Computed values

We ran DFT-HSE06 on ZnAlAsSe (Pmm2, no. 25) and found that its atomic volume is 23.1 Å^3/atom.

When the (11-20) face of Bi3Cu2Sb3O14 (R-3m, no. 166) is calculated with DFT-r2SCAN, the surface energy is 0.92 J/m^2.

When layered LiNbO2 is calculated with Boltzmann equation in r²SCAN, the Wigner coherence term as a fraction of the total lattice thermal conductivity at room temperature (r2SCAN, Boltzmann transport) is 0.75 %, the κ_L,max/κ_L,min at room temperature (r2SCAN, BTE) is 5.21, the minimum over directions of the lattice thermal conductivity κ_l at room temperature from r2SCAN Boltzmann transport is 5.34 W/mK, the average phonon broadening relative to mode frequency at room temperature from the BTE with the r2SCAN functional is 1.54 % and the directionally averaged lattice contribution to the thermal conductivity at room temperature (DFT, r2SCAN) is 20.3 W/mK.

When the (110) surface of InSn3Te4 (P4/mmm) is calculated with r²SCAN+rVV10, the electron work function is 4.30 eV.